First-principles data

AM05 predicts that rhombohedral BaAu₃Si (R3m) has a formation energy of -0.53 eV/atom.

HSE06 hybrid DFT predicts that orthorhombic ordered Si₀.₅Ge₀.₁₂₅Sn₀.₃₇₅ (Amm2) has a formation energy of 0.15 eV/atom.

optPBE-vdW gives tetragonal Ti₆Al₂C (P4/mmm) a formation energy of -0.46 eV/atom.

r²SCAN+D3(BJ)+SOC predicts that orthorhombic ZnPt₂In (Cmcm) has a formation energy of -0.50 eV/atom.

TM predicts that trigonal ZrRuCl₆ (P31m) (remark: doubtful: it includes the strain energy of another functional's geometry) has a formation energy of -1.41 eV/atom.

LDA+SOC predicts that tetragonal V₂MoSi (P4₂/mmc) (remark: doubtful: it includes the strain energy of another functional's geometry) has a formation energy of -0.49 eV/atom.

AM05 gives tetragonal LaAgSi (I4₁md) (remark: doubtful: it includes the strain energy of another functional's geometry) a formation energy of -0.53 eV/atom.

revTPSS gives Rb4AuBr2Cl (P2/m) a formation energy of -1.42 eV/atom.

r²SCAN-L predicts that tetragonal BaSrCa₂Pt (P4/mmm) has a formation energy of -0.45 eV/atom.

DFT (PBEsol) gives rhombohedral Sn₃MgSSe₃ (R3m) a formation energy of -0.63 eV/atom.

TM gives rhombohedral Sc₂AsS (R-3m) a formation energy of -1.74 eV/atom.

DFT-LDA gives tetragonal MgLaZn₂Cd (I-4m2) a formation energy of -0.30 eV/atom.